According to DFT-PBEsol, a (110)-oriented film of InN (≈8 Å thick, In → Sc substitution at the outermost In sites) has a ⟨dNN⟩ of 2.184 Å, a thickness t measured between outermost atomic centres of 6.448 Å and a substituent–host nearest-neighbor distance in the film of 2.102 Å.
According to DFT (LDA), the hexagonal SrAgAs (112̄0) surface (space group P6₃/mmc) (4.4-Å-thick slab) has a ⟨dNN⟩ of 2.700 Å, a vertical distance between the film's topmost and bottommost nuclei of 2.205 Å and a shortest interatomic distance of 2.521 Å.